formula & space group & functional & result \\
\hline
Ba3GdIrO6 & No. 167 & r²SCAN & average atomic basin volume of barium from Bader analysis 23.0 Å^3; average atomic basin volume of gadolinium from Bader analysis 15.2 Å^3; average atomic basin volume of iridium from Bader analysis 13.3 Å^3; average atomic basin volume of oxygen from Bader analysis 13.7 Å^3 \\
Sc2MgZn3 & P4/mmm & r²SCAN & density of states at the Fermi level 0.53 per eV per atom \\
Pd4Cu3Zn2 & No. 164 & r²SCAN & principal EFG component V_zz at the Zn site 1.10 ×10²¹ V/m²; asymmetry parameter η of the Zn EFG tensor 0.01; abs(C_Q) for Zn 3.23 MHz; maximum zinc nuclear quadrupole resonance (NQR) frequency 0.970 MHz \\
Sr4Cu2WMoO12 & No. 83 & r2SCAN+U & number of 2p electrons per oxygen atom in filled states 5.1; O 2p-band center vs. VBM (occupied states) -2.59 eV \\
La4InGa2 & No. 166 & r²SCAN & number of 5d electrons per lanthanum atom in filled states 2.2; lanthanum 5d band centre (filled states only, Fermi level at zero) -1.48 eV; number of 4f electrons per lanthanum atom in filled states 0.1; lanthanum 4f band centre (filled states only, Fermi level at zero) -0.91 eV; number of 5s electrons per indium atom in filled states 1.2; indium 5s band centre (filled states only, Fermi level at zero) -5.39 eV \\
Ba6AsS2I3 & C2/m & r2SCAN+rVV10 & avg. Bader charge (Ba) 1.29 e; avg. Bader charge (As) -1.95 e; avg. Bader charge (S) -1.56 e; avg. Bader charge (I) -0.90 e \\
Rb3U2NpS6 & No. 12 & r2SCAN+rVV10 & total magnetic moment per atom 0.83 μ_B/atom \\
MgNb2C & No. 194 & r²SCAN & bulk resistivity times mean free path along the axis where the product is largest 35.3 ×10⁻¹⁶ Ω m² \\
HfFeCoB2 & No. 119 & r²SCAN & energy width ΔE of the hyperbolic window 0.00 eV; mean interband ε″ (800–2500 nm) 38 \\
ordered Ba0.5Ca0.5N2 & No. 5 & HSE & theoretical electronic band gap 0.21 eV \\
Sc3PtC & Imma & r²SCAN & density of states at the Fermi level 0.92 per eV per atom \\
Ti4TaRh3 & No. 123 & r²SCAN & Ti 3d partial density of states at the Fermi level per eV per Ti atom 1.06; Ta 5d partial density of states at the Fermi level per eV per Ta atom 0.95; Rh 4d partial density of states at the Fermi level per eV per Rh atom 0.59 \\
In(SeH)Se & No. 7 & r2SCAN+rVV10 & principal EFG component V_zz at the In site -10.4 ×10²¹ V/m²; asymmetry parameter η of the In EFG tensor 0.14; abs(C_Q) for In 194 MHz; maximum indium nuclear quadrupole resonance (NQR) frequency 32.2 MHz; principal EFG component V_zz at the H site 1.54 ×10²¹ V/m²; asymmetry parameter η of the H EFG tensor 0.12 \\
Rb2AgH3 & Fmmm & r2SCAN+rVV10 & electron band mass 0.44 m_e \\
FrCuNpTe3 & No. 63 & r2SCAN+rVV10 & electron DOS effective mass 4.6 m_e; effective density of states at the conduction band edge at 300 K 2.5e+20 cm⁻³; separation between the lowest conduction band and the next one of the same spin 0.02 eV; hole mass 1.8 m_e; hole DOS mass m_dh 2.9 m_e; effective density of states in the valence band at 300 K 1.3e+20 cm⁻³ \\
C18H16O3 & P-1 & r2SCAN+rVV10 & formation energy per atom -0.16 eV atom⁻¹ \\